DFT results

* Mg3Zr in P-6m2: DFT (PBEsol) resistivity times mean free path, ρλ (in the basal plane) 12.31 10⁻¹⁶ Ω m², resistivity times mean free path, ρλ (along c) 17.24 10⁻¹⁶ Ω m²